DFT results

According to SevenNet-l3i5 (machine-learned potential), the CoNiSi2 (010) surface (Pmc2_1, no. 26) (11.5 Å slab) has a surface formation energy of 2.65 J m⁻².
According to DFT-LDA, the (010) surface of GeSiO4 (Cmmm) (9.2 Å film) (remark: doubtful: it includes the strain energy of another functional's geometry) has a surface formation energy of 1.56 J m⁻².
According to PBE+D3(BJ), the wurtzite cadmium(II) telluride (11-20) surface (P6_3mc, no. 186) (7.0 Å slab) (remark: doubtful: it includes the strain energy of another functional's geometry) has a surface formation energy of 0.34 J m⁻².
According to GGA-PBEsol, the AgAl (11-20) surface (R-3m, no. 166) (8.9 Å slab) (remark: doubtful: it includes the strain energy of another functional's geometry) has a surface formation energy of 1.12 J m⁻².
According to GGA-PBEsol, the fcc cobalt metal (111) surface (12.0 Å slab) has a surface formation energy of 2.46 J m⁻². When Co (Fm-3m) is measured, the mean surface energy is 2.282 J/m² (high temperature, near melting point).
At the PET-OMat-S (machine-learned potential) level, the (100) surface of Ga2Al3P2As3 (Imm2) (6.0 Å film) shows a surface formation energy of 0.75 J m⁻².
At the PET-MAD-S 1.6 (machine-learned potential) level, the ordered Ga0.5Al0.5N (110) surface (P4/mmm, no. 123) (14.5 Å slab) shows a surface formation energy of 1.26 J m⁻².
At the GGA-PBEsol level, the (0001) facet of Ti (titanium) (P6/mmm, no. 191) (3.7 Å slab) shows a surface formation energy of 2.05 J m⁻². Experimentally, Ti (P63/mmc) has a mean surface energy of 1.7 J/m².
According to SevenNet-l3i5 (machine-learned potential), the ordered PdGe0.5Si0.5 (100) surface (Pmn2_1, no. 31) (5.2 Å slab) has a surface formation energy of 0.98 J m⁻².
According to EAM (force field), the (110) surface of Au (Im-3m) (7.0 Å film) has a surface formation energy of 1.19 J m⁻². Experiment gives Au (Fm-3m) a mean surface energy of 1.39 J/m² (at the melting point).
At the r2SCAN+rVV10 level, the (11-20) facet of BaCO3 (barium carbonate) (R3m, no. 160) (10.8 Å slab) (remark: doubtful: it includes the strain energy of another functional's geometry) shows a surface formation energy of 0.63 J m⁻².
According to PET-OMat-S (machine-learned potential), the TiVSi2 (010) surface (Cmmm, no. 65) (8.4 Å slab) has a surface formation energy of 1.07 J m⁻².
At the SCAN level, the (110) surface of Mg2Si (Fm-3m) (11.2 Å film) (remark: doubtful: it includes the strain energy of another functional's geometry) shows a surface formation energy of 0.93 J m⁻².
At the r²SCAN level, the (11-20) surface of ZrTiC2 (R-3m) (8.0 Å film) (remark: doubtful: it includes the strain energy of another functional's geometry) shows a surface formation energy of 3.50 J m⁻².
According to GGA-PBEsol, the (11-20) surface of MoRu (P-6m2) (5.5 Å film) has a surface formation energy of 3.03 J m⁻².
At the SevenNet-0 (machine-learned potential) level, the (100) surface of rutile TiO2 (P42/mnm) (9.2 Å film) shows a surface formation energy of 0.55 J m⁻². In experiments on TiO2 (rutile, P42/mnm), the mean surface energy is 2.2 J/m² (surface enthalpy).
According to optB88-vdW, the (100) surface of MoGeSi (I4mm) (8.2 Å film) (remark: doubtful: it includes the strain energy of another functional's geometry) has a surface formation energy of 2.23 J m⁻².
At the GGA-PBE level, the TaVO5 (010) surface (P2_1/m, no. 11) (9.3 Å slab) shows a surface formation energy of 0.63 J m⁻².
According to r2SCAN+rVV10, the (010) surface of VWSi4 (Cmmm) (15.6 Å film) (remark: doubtful: it includes the strain energy of another functional's geometry) has a surface formation energy of 2.72 J m⁻².
At the MACE-MPA-0 (machine-learned potential) level, the (10-10) surface of MnNbC2 (P63/mmc) (7.3 Å film) shows a surface formation energy of 1.21 J m⁻².
According to PBE+D3(BJ), the ordered Ga0.5Al0.5Sb (11-20) surface (R3m, no. 160) (8.8 Å slab) has a surface formation energy of 0.70 J m⁻².
According to GGA-PBEsol, the ZrWTe8 (100) surface (P422, no. 89) (13.0 Å slab) has a surface formation energy of 0.22 J m⁻².
According to GGA-PBE, the (001) facet of PdTe2 (palladium ditelluride) (Pa-3, no. 205) (13.3 Å slab) has a surface formation energy of 0.23 J m⁻².
At the GGA-PBEsol level, the (110) surface of Li3Sb (Fm-3m) (6.9 Å film) shows a surface formation energy of 0.66 J m⁻².